Q: What does PBEsol on HSE06 geometries give for Cu on Hf's site in HfSiO4 (I41/amd) (charge -2, spin 1/2, about C2v symmetry, nucleus: O with 1 Si at 1.63 Å and 2 Hf at 2.10 to 2.31 Å, 4.52 Å from the atom with the most spin, mean of 2 alike)?
A: The isotropic ¹⁷O hyperfine coupling a is -2.69 MHz, the axial ¹⁷O hyperfine coupling b (A∥ = a + 2b) is -1.44 MHz, the quadrupole coupling eQVzz/h of ¹⁷O is -2.69 MHz and the net spin on the atom (in its Voronoi cell) is 0.008 electrons.

Task: estimate the PBEsol on HSE06 geometries result for silicon at the hafnium position complexed with tungsten at the hafnium position in HfZrO4 (hafnium zirconium oxide) (Pc) (polar orthorhombic phase, Hf and Zr in alternate (001) planes, charge +1, spin 1/2, about C1 symmetry, nucleus: O with 1 W at 2.04 Å, 2 Zr at 2.17 to 2.26 Å and 1 Hf at 2.30 Å, 2.04 Å from the atom with the most spin).
Answer: isotropic ¹⁷O hyperfine coupling a 1.35 MHz, axial ¹⁷O hyperfine coupling b (A∥ = a + 2b) -5.08 MHz, quadrupole coupling eQVzz/h of ¹⁷O -1.76 MHz and net spin on the atom (in its Voronoi cell) 0.045 electrons